Computed values

r²SCAN gives Rh3Fe (space group Pm-3m) an energy of formation of -0.10 eV/atom. HSE predicts that CuFeF6 (space group R-3) has an energy of formation of -2.09 eV/atom. r2SCAN+rVV10 gives AgK2As (space group Cmcm) an energy of formation of -0.49 eV/atom. r²SCAN predicts that CrBeSi (space group Fdd2) (no spin) has an energy of formation of 0.00 eV/atom. r2SCAN+U gives Mn3LiO4 (space group C2/m) an energy of formation of -2.04 eV/atom. GGA-PBE gives Sr3Sc4O9 (space group R3) an energy of formation of -3.24 eV/atom. r²SCAN gives CrCm6O12 (space group R-3) an energy of formation of -3.15 eV/atom. r2SCAN+U predicts that CrSi2O5 (space group C2/m) has an energy of formation of -2.77 eV/atom. GGA-PBE predicts that Sc3CrN4 (space group Pm-3m) has an energy of formation of -1.49 eV/atom. r2SCAN+U gives Co2Mg5O7 (space group C2/m) an energy of formation of -2.53 eV/atom. r²SCAN predicts that V2ZrH4 (space group I4_1/a) has an energy of formation of -0.37 eV/atom. r²SCAN predicts that Cs2MgI4 (space group Fd-3m) has an energy of formation of -1.50 eV/atom. r2SCAN+rVV10 gives MnGa2 (space group Cmmm) an energy of formation of -0.14 eV/atom. r²SCAN gives KNaHfO3 (space group C2/c) an energy of formation of -2.74 eV/atom. r2SCAN+rVV10 predicts that Sc3SeI7 (space group P3m1) has an energy of formation of -1.50 eV/atom. GGA-PBE gives Ga3NiCo3Mn (space group R-3m) an energy of formation of -0.25 eV/atom. GGA-PBE predicts that cubic barium dichloride has an energy of formation of -2.64 eV/atom. Experimentally, BaCl2 (Pnma) has a formation enthalpy of -856.6 kJ/mol, or -2.959 eV/atom (298.15 K). HSE gives AlBeNaP2 (space group P3m1) an energy of formation of -0.61 eV/atom. r²SCAN predicts that Cu2Mg4Ba3Ge6 (space group I4/mmm) has an energy of formation of -0.48 eV/atom. r2SCAN+U gives FeMgF6 (space group C2) an energy of formation of -2.72 eV/atom. HSE gives rubidium chlorate (space group R3m) an energy of formation of -0.69 eV/atom. When it is measured, the formation enthalpy is -392.4 kJ/mol (298 K). r2SCAN+rVV10 predicts that manganous iodide (space group P4_2/nmc) has an energy of formation of -0.77 eV/atom. Experiment gives MnI2 (P-3m1) a formation enthalpy of -59.3 kcal/mol (298 K). r²SCAN gives ZnCo8Fe14Zr6 (space group Fm-3m) an energy of formation of -0.18 eV/atom. r²SCAN predicts that LiScTiO4 (space group Cmcm) has an energy of formation of -3.26 eV/atom. r2SCAN+rVV10 predicts that Sr5As3H (space group P6_3/mcm) has an energy of formation of -1.28 eV/atom. r²SCAN predicts that Na3Rh8B8 (space group C222) (no spin) has an energy of formation of -0.24 eV/atom. GGA-PBE predicts that MnRbF4 (space group R-3) has an energy of formation of -2.61 eV/atom. r2SCAN+rVV10 predicts that ZrNBr (space group R-3m) has an energy of formation of -1.94 eV/atom. rev-vdW-DF2 predicts that caesium hexachlorotantalate (space group R-3) has an energy of formation of -1.76 eV/atom. Experiment gives CsTaCl6 (phase not stated) a formation enthalpy of -1410 kJ/mol (single crystal, 298 K). r²SCAN gives RhNbP (space group Pnma) an energy of formation of -0.97 eV/atom. GGA-PBE gives Ir9W9B2 (space group Imm2) an energy of formation of -0.29 eV/atom. r²SCAN gives SnOs5Hf4 (space group R-3m) (no spin) an energy of formation of -0.57 eV/atom.